Calculated properties

* NbYO4 (space group I-4m2), uniaxial strain ε = -1% along [110]: DFT (PBEsol) (remark: doubtful) electron band mass 0.46 m_e
* Ba2CdGe2O7 (space group P-421m): AM05 electron band mass 0.37 m_e
* GaNbC2 (space group P63mc), -1.5% biaxial strain in the (11-20) plane: LAK electron band mass 0.30 m_e
* InScN2 (space group Pmn21), uniaxial strain ε = +0.8% along [001]: DFT (PBEsol) electron band mass 0.34 m_e
* SnMgO2 (space group P4mm): PBE+D3(BJ) electron band mass 0.50 m_e
* Cs2SeBr3I3 (space group R3m): DFT (PBEsol) (remark: doubtful) electron band mass 0.31 m_e
* Ti2SnBaO6 (space group P4/mmm): DFT (PBEsol) (remark: doubtful) electron band mass 0.61 m_e
* MgGeO3 (space group R32), -1.6% (11-20) biaxial strain: DFT (PBE) electron band mass 0.30 m_e
* CdI2, sheet, both in-plane lattice constants changed by +3%: DFT (r2SCAN) electron band mass 0.51 m_e
* double perovskite ReSr2LiO6 (space group Fm-3m), uniaxial strain ε = +3% along [111]: r²SCAN+SOC electron band mass 1.04 m_e
* GaInS2 (space group P-6m2): PBE+D4 electron band mass 0.15 m_e
* Sn2ZnCdO6 (space group R3), +1% (0001) biaxial strain: DFT (PBE) electron band mass 0.15 m_e
* Hf2SrBaO6 (space group P4/mmm), uniaxial strain ε = +1% along [110]: DFT (PBEsol) electron band mass 0.45 m_e
* orthorhombic FeS2: DFT (r2SCAN) electron band mass 1.55 m_e
* Ga2HgS4 (space group P-42m): DFT-LDA electron band mass 0.16 m_e
* AlGaIn2O6 (space group Cm): DFT (PBE) electron band mass 0.23 m_e
* GaB3P4 (space group P-43m): revPBE+D3(BJ) electron band mass 0.22 m_e
* GaP (space group P63mc), in the unit cell of GaAs: DFT (PBE) electron band mass 0.05 m_e [expt.: GaP (F-43m): electron mass 0.25 m_e (n-type, cyclotron mass, B along [100], pulsed-field cyclotron resonance)]
* NbNaO3 (space group Pm-3m): WC (remark: doubtful) electron band mass 0.38 m_e
* CaF2 (space group Fm-3m), under biaxial strain of +1% in the (001) plane, other dimensions fixed: DFT (PBE) electron band mass 0.55 m_e
* beta-TaNO, -1.5% (001) biaxial strain: DFT (PBE) electron band mass 0.74 m_e
* PtSnS4 (space group C2/m): rVV10 electron band mass 0.41 m_e
* Ta3Ca2NaO10 (space group P4/mmm): DFT (PBE) electron band mass 0.43 m_e
* Cd4P6ICl (space group C2), +1.6% (010) biaxial strain: GLLB-SC electron band mass 0.34 m_e